DFT results

compound  symmetry  system  method  substitution energy [eV]
Sc6CoAg2  Amm2  Zr substituting for Sc (site 2 of 4), 1 in 18  hybrid DFT (HSE06)  0.02
MgLa2ZrO6  P21/c  Sc substituting for Zr, 1 in 4  DFT (PBEsol)  2.43